First-principles data

PET-OMat-S (machine-learned potential) predicts that MnLiC2O6 (R32) has a mean atomic volume of 10 A^3/atom.
PBE+D3(BJ) predicts that ordered Zn0.5Hg0.5I2 (P-4m2) (-0.8% uniaxial strain along [100]) has a softest optical mode frequency at q = 0 (negative if unstable) of 14.04 cm^-1 and a direction-averaged optical dielectric constant of 5.373.
GGA-PBEsol gives Si2COS (Cc) a directionally averaged hole effective mass (harmonic mean) of 1.634 m_0.
PET-OMat-S (machine-learned potential) gives ordered Zr0.75Ti0.25O2 (I-42m) (+1% biaxial strain in the (001) plane) a strain-induced change in total energy of 3.219 meV/atom and an avg. in-plane stress (+ = tension) of 4.504 GPa.